Calculated properties

AlSbO4 [I41md]; r²SCAN; effective mass of electrons: 0.34 mₑ
orthorhombic Cs$_3$AsO$_4$ [#44]; HSE; calculated electronic band gap: 5.02 eV